First-principles data

Cu₂O₅Ru [Cmmm]; r²SCAN; mass density 5.44 g/cc; formation energy ΔE_cp relative to the most competing phases 64 meV per atom; cohesive energy (E_coh) 4.33 eV per atom; electronic DOS g(E_F) 0.14 per eV per atom
Al₃O₆Ru [P2/c]; r²SCAN; calculated smallest direct gap 0.10 eV